DFT results

Within r²SCAN with HSE06 band edges, Zr_Sm in Al3SmPb2O8 [Pn-3m] (remark: further charges may be stable; The perfect crystal gains by a distortion that a defect or a carrier set off in another calculation, so it is probably unstable at 0 K, and these numbers are for the undistorted form; 4f levels left out) is found to have an ε(+1/0) − E_v of 3.46 eV and an E_c − ε(+1/0) of 0.61 eV. Within HSE06, GaTlTe2(101) surface [I4/mcm] (Te-terminated, with TlGa beneath, from the bulk band edges) is found to have an ionisation energy of 4.93 eV. Within r2SCAN, ScB4(111) surface [P4/mbm] (terminated by 2 B, with 2 B, 2 B and B beneath) is found to have an E_vac − E_F of 4.88 eV. Within HSE06, Cr_Ga in AlGaP2 [R3m] is found to have an ε(+1/0) − E_v of 0.32 eV, an E_c − ε(+1/0) of 1.94 eV, an ε(0/-1) − E_v of 1.16 eV, an E_c − ε(0/-1) of 1.10 eV, an ε(-1/-2) − E_v of 2.19 eV and an E_c − ε(-1/-2) of 0.07 eV. O_i in wurtzite BeO [P6_3mc] was studied in r²SCAN with HSE06 band edges (remark: further charges may be stable), where its no. of unpaired electrons for defect charge +1 equals 1, its no. of unpaired electrons for defect charge 0 equals 0.00 and its no. of unpaired electrons for defect charge -2 equals 0.00. A self-trapped electron in Ca3SeS2 [P-3m1] was studied in r2SCAN (remark: no self-trapped carrier was found), where its trapping energy E_trap equals 0.00 eV. Within r2SCAN, the (011) surface of Sn3GeO8 [Immm] (ending in 2 O over 2 Sn, from the bulk band edges) is found to have a conduction band minimum below the vacuum level of 6.62 eV. A random mixed crystal of Al0.875Mo0.125P [F-43m] was studied in HSE06, where its computed electronic band gap equals 0.60 eV. Ti_i in Ti2La2O7 [P2_1] was studied in HSE06, where its ε(+4/+3) − E_v equals 3.56 eV, its E_c − ε(+4/+3) equals 1.01 eV, its ε(+3/+2) − E_v equals 4.13 eV and its E_c − ε(+3/+2) equals 0.43 eV. Within HSE06, V2Ni2SrO8(110) surface [I4_1cd] (terminated by half a layer of O, with O (out of NiV2O4), NiV2O3 (out of NiV2O4), half a layer of O, O, Sr2Ni2O2, O and 2 O beneath, from the bulk band edges) is found to have a conduction band minimum below the vacuum level of 4.92 eV. Within HSE06, Cl on O's site in scheelite LuNbO4 [I41/a] is found to have an ε(+1/0) − E_v of 3.93 eV, an E_c − ε(+1/0) of 1.43 eV, an ε(0/-1) − E_v of 4.27 eV and an E_c − ε(0/-1) of 1.08 eV. C9H6EuN3O7 [P-1] was studied in r²SCAN+rVV10, where its energy above the convex hull equals 178 meV per atom, its cohesive energy E_c equals 5.39 eV/atom and its density ρ equals 2.59 g/cc.